## AlMoTi4 (space group P4/mmm)
r²SCAN results
bulk resistivity × MFP, c direction: 38.57 10⁻¹⁶ Ω m²